Computed values

crystal; space group; theory; shear modulus μ [GPa]; Young modulus [GPa]
SrMg4Zn; No. 51; r2SCAN meta-GGA; 18; 46
tetragonal TlInSe2; -; r2SCAN+rVV10; 16; 42
Ca2SnN2; No. 135; r2SCAN meta-GGA; 57; 139
akdalaite (Al5O7(OH)); -; r2SCAN meta-GGA; 124; 312
Ag2CdIn2S5; No. 20; r2SCAN meta-GGA; 15; 42
Sc2MgN; No. 166; r2SCAN meta-GGA; 56; 136
BiAlO4; No. 65; r2SCAN meta-GGA; 101; 259
Ti5Mn4Ag; No. 123; r2SCAN meta-GGA; 44; 113
SrRh3Ge2; No. 191; r2SCAN+rVV10; 82; 208
Rb2ZnSnSe4; I-42m; r2SCAN meta-GGA; 14; 35
SrPd; No. 63; r2SCAN meta-GGA; 21; 54
MgSnTeO6; No. 163; r2SCAN meta-GGA; 68; 173